Calculated properties

Task: estimate the HSE06-D3(BJ)//r2SCAN+rVV10 with a ωB97M-V cluster correction result for the reaction GeCl4(g) → GeCl3* + Cl* (dissociative adsorption) at two bonded surface atoms (bare Si and bare Si) on Si(110) surface with its remaining dangling bonds terminated by H (1.25 nm² cell) (remark: not checked against measurements).
Answer: adsorption energy before reaction (negative if bound) -0.51 eV and reaction energy (from the separated reactants to the product) -3.11 eV

Q: What does RPBE//r2SCAN+rVV10 give for the etch step (*Ge)3GeH + HF(g) → (*Ge)2GeHF + *GeH (HF breaking the Ge-Ge back bond) on slab of Ge(111) whose top-layer atoms are each capped with one H (1.25 nm² cell) (remark: not checked against measurements)?
A: The adsorption energy before reaction (negative if bound) is 0.00 eV and the reaction energy (from the separated reactants to the product) is 0.95 eV.